Calculated properties

1. H-terminated 4H-SiC(000-1), one H per top C atom, etch step (*Si)3CH + OH(g) → (*Si)3C• + H2O(g) (OH• taking H), 0.98 nm² cell: RPBE//r²SCAN+rVV10 (remark: not checked against measurements; on the hexagonally stacked one of this polytype's two terraces) ΔE (separated reactants → separated products) -0.97 eV, final-state energy before desorption, relative to the separated reactants -1.05 eV, product desorption energy 0.08 eV
2. reaction Ir(C2H4)2(acac)* + H* → Ir(C2H4)2* + Hacac* on Ir(211), Hacac: acetylacetone (enol), acac: acetylacetonate: r²SCAN+rVV10//rev-vdW-DF2 (remark: this method puts whole depositions too far uphill) reaction energy E_rxn, non-interacting separate adsorbates -1.61 eV
3. the reaction N2H4* → NH2NH* + H* on Ru(10-15) precovered with 0.6 cymene per nm², 1.69 nm² cell, cymene: p-cymene: optB88-vdW//rev-vdW-DF2 (remark: not checked against measurements; the search may have missed a lower arrangement of the layer) reaction energy E_rxn, non-interacting separate adsorbates -0.39 eV
4. otherwise clean Ge(001)-2×1, reaction SbH2* → SbH* + H* (decomposition of an adsorbed fragment; the group's H moves to a surface Ge atom that is two bonds from its site, and its Sb atom bonds to a surface Ge atom that is two bonds from its site) at the two atoms of one dimer (Ge-SbH2 and Ge-H), 2.56 nm² cell: r²SCAN+rVV10 (remark: not checked against measurements) reaction energy -0.31 eV, reaction energy to the product, at the best site found -0.75 eV